We ran r²SCAN+rVV10 on the band of the Si-O stretch of OH bonded to Si (mixed with the motion of the slab's own bonds; one mode per cell) at the reacting site after the step O-Hf(C5H5)(NMe2)2* → O-HfH(C5H5)(NMe2)* + MeN=CH2 (earlier: HfCp(NMe2)3 binds at O-H and loses NMe2 as HNMe2) on hydroxylated (101) face of α-cristobalite SiO₂ with 4.9 OH nm⁻² present as single silanols (1.6 nm² supercell) (remark: such values missed their lab check in r2SCAN+rVV10; the product may have lower forms) and found that its harmonic normal-mode frequency is 914 cm-1 and its harmonic wavenumber with deuterium substituted for hydrogen is 920 cm-1.
We ran r²SCAN+rVV10 on the band of the antisymmetric Ru-C stretch of CH bonded to two C and Ru (mixed with the skeletal bend at CH bonded to two C and Ru; one mode per cell) at the reacting site after the step Si-H* + RuCp2 → Si-Ru(C5H5)* + CpH on 2×1-reconstructed (100) face of silicon with one hydrogen atom chemisorbed on every dimer atom (1.2 nm² supercell) (remark: the product may have lower forms) and found that its harmonic normal-mode frequency is 385 cm-1 and its harmonic wavenumber with deuterium substituted for hydrogen is 364 cm-1.